r2SCAN meta-GGA predicts that SrH2 [No. 225] has a relative energy of the rutile phase of 120 meV/atom.
r2SCAN meta-GGA predicts that fluorite-type RaF2 has a relative energy of the rutile phase of 153 meV/atom.
r2SCAN meta-GGA gives antifluorite Li2S [Fm-3m] a relative energy of the rutile phase of 113 meV/atom.
r2SCAN meta-GGA gives Sr2Rh [Fm-3m] a relative energy of the rutile phase of -12 meV/atom.